Crystal, Symmetry, System, Functional, Remark, Result, experiment
HfTiV2O8, Cmm2, -, PBEsol, -, lattice parameter along the a axis 6.484 Å; b 6.546 Å; c 5.942 Å, -
RbKCl₂, P4/mmm, -, PBE, -, lattice parameter along the a axis 4.635 Å; c 6.554 Å; mass density 2.305 g/cc; mean nearest-neighbour (NN) spacing 3.277 Å; shortest interatomic distance d_min 3.277 Å, "K0.5Rb0.5Cl (alloy, rock salt, Fm-3m): density = 2.434 g/cm³ (300 K, X-ray density)"
PdNiSi₂, -, "(010)-cut slab, film thickness ~11 Å, plane indexed on the ordered lattice", PBEsol, -, lattice parameter along the a axis 3.387 Å; b 5.828 Å; mean nearest-neighbour (NN) spacing 2.332 Å; vertical distance between the top and bottom atoms 9.539 Å, -
LiAuF₆ (lithium hexafluoroaurate), R3̄, "Ag(Au), 1-in-4 replacement", r2SCAN, doubtful, lattice parameter along the a axis 4.956 Å, -
Li3Mg3Ag2, Amm2, -, PBEsol, -, lattice parameter along the a axis 4.808 Å; b 5.898 Å; c 10.17 Å, -
hexagonal cesium cadmium bromide, -, "Au(Cd), 1-in-6 replacement", PBEsol, -, lattice parameter along the a axis 7.583 Å; c 6.755 Å; average nearest-neighbor distance at the 6-coordinate dopant site 2.775 Å; change in cell volume per atom 0.158 %, -
CsRbSb₂O₆, Fm3̄m, -, r2SCAN, -, lattice parameter along the a axis 8.163 Å, -
MoVS4, P-6m2, "Fe substituting for V, 1 in 4", PBE+D3(BJ), -, lattice parameter along the a axis 3.122 Å; c 11.82 Å; average nearest-neighbor distance at the 6-coordinate dopant site 2.282 Å; change in cell volume per atom -1.310 %, -